{"formula": "gaseous LaH(NMe2)2", "case": "name: bis(dimethylamido)hydridolanthanum", "xc": "ωB97M-V//ωB97X-D3(BJ)", "contribution of lanthanum 6s atomic orbitals to the molecular orbital holding the excess electron in the relaxed anion [%]": 39, "contribution of lanthanum 5d atomic orbitals to the molecular orbital holding the excess electron in the relaxed anion [%]": 25, "contribution from outside the free atoms' occupied shells to the extra electron's orbital in the optimised anion [%]": 32, "rms radius of the added electron's orbital at the anion equilibrium geometry [Å]": 3.2}